DFT results

When monoclinic Pt2Ni5Ga2 [#12] is calculated with DFT-PBEsol, the lowest optical phonon at the zone centre (negative if imaginary) is 84.80 cm⁻¹.
We ran DFT-r2SCAN on rhombohedral PtPdAgB [#160] and found that its volume is 14.3 Å³ per atom.
We ran DFT-r2SCAN on the tetragonal SrPtGe3(100) surface [#107] (6.7 Å thick) and found that its mean distance to the nearest neighbour is 2.637 Å, its distance between the film's outermost nuclei is 4.750 Å and its shortest distance between two atoms is 2.432 Å.
We ran DFT-HSE06 on the tetragonal Hf2VZn(110) surface [#123] (20.8 Å thick) and found that its density of states within about 0.2 eV of the Fermi level is 0.466 states/eV per atom, its spin polarisation near the Fermi level is -19.78 % and its largest spin moment on one atom is 2.376 μB.
When the tetragonal RhPdBi4(101) surface [#123] (11.6 Å thick) is calculated with DFT (LDA), the work function is 4.24 eV.
When a neutral missing indium atom (v_{In}) (site 4 of 4) in monoclinic CaCu4In8 [#12] (periodic cell with 26 atoms) is calculated with DFT-PBEsol, the density of states within about 0.4 eV of the Fermi level is 0.340 states/eV per atom.
When orthorhombic Cs2CuMnI5Cl [#42] is calculated with PBEsol+DMFT (remark: doubtful: differences from other cells or methods may come from unequal k-meshes, smearings or other settings), the largest lasting moment of a d shell in the paramagnet is 4.561 μB and the largest instantaneous moment of a d shell is 4.614 μB.
We ran DFT (LDA) on PtNb2S4Se2 [C2/m] and found that its density of states within about 0.4 eV of the Fermi level is 0.175 states/eV per atom.
When a neutral missing sulfur atom (v_{S}) (site 2 of 2) in monoclinic Mg3S2Se [#9] (48-atom supercell, elemental reference states) is calculated with DFT-PBEsol, the formation energy is 4.17 eV.
When a neutral missing silver atom (v_{Ag}) in orthorhombic Ti2AgAl3 [#38] (36-atom supercell, elemental reference states) is calculated with SCAN+rVV10 (remark: doubtful: it includes the strain energy of another functional's geometry), the formation energy is 2.04 eV.
We ran LDA (VWN) on orthorhombic TiNb2Ge [#63] and found that its calculated band gap is 0.00 eV.
We ran r2SCAN+rVV10 on the (10-11) surface of Ni3Sn2 [R-3m] (8.8 Å film) and found that its calculated band gap is 0.00 eV.
We ran PET-OMat-S (machine-learned potential) on monoclinic ordered LiBa0.5Ca0.5Bi [#12] and found that its bulk modulus is 29 GPa.
We ran DFT-HSE06 on substitutional iridium on the cobalt site (Ir_{Co}) (next to 4 Al and 4 Hf) in trigonal HfCo3Al2 [#164] (substituted fraction x = 1/18) and found that its density of states within about 0.4 eV of the Fermi level is 0.321 states/eV per atom, its spin polarisation near the Fermi level is 5.94 %, its net spin moment of the cell is 10.36 μB and its largest spin moment on one atom is 1.124 μB.
We ran DFT-PBEsol on MgZn4S3Te2 [R3m] and found that its volume is 23.3 Å³ per atom.
We ran DFT-HSE06 on CsMgBr3 [P63/mmc] and found that its volume is 34.2 Å³ per atom.
When cubic Y6Al2N [#225] is calculated with DFT-PBEsol, the Poisson's ratio (Hill average) is 0.220, the longitudinal speed of sound in a polycrystal is 5.223 km/s, the transverse speed of sound in a polycrystal is 3.129 km/s and the elastic Debye temperature is 358.6 K.
When Sn substituting for Ga in HfZn3Ga3 [R-3m] (1 in 12) is calculated with r2SCAN+SOC (remark: doubtful: it includes the strain energy of another functional's geometry), the substitution energy is 0.41 eV.
When tetragonal CaAg4P2 [#136] is calculated with MS-B86bl (remark: doubtful: it includes the strain energy of another functional's geometry), the formation energy is -0.29 eV per atom.
We ran DFT-r2SCAN on the tetragonal VAu8(110) surface [#139] (12.3 Å thick) (remark: not the ground state) and found that its net magnetic moment is 0.33 μB per atom.
When orthorhombic Ti3VN4 [#65] is calculated with vdW-DF2, the density of states within about 0.4 eV of the Fermi level is 0.517 states/eV per atom.
We ran DFT (LDA) on the orthorhombic BeSiN2(100) surface [#33] (12.4 Å thick) (remark: doubtful: it includes the strain energy of another functional's geometry) and found that its surface energy is 2.74 J/m².
We ran HISS on a neutral aluminum antisite on the lanthanum site (Al_{La}) in tetragonal La2Rh4AlGe3 [#115] (periodic cell with 40 atoms) and found that its density of states within about 0.4 eV of the Fermi level is 0.400 states/eV per atom.
We ran PET-OMAD-S (machine-learned potential) on the (11-20) surface of Ca4N2ClI [R-3m] (7.4 Å film) and found that its surface energy is 0.75 J/m².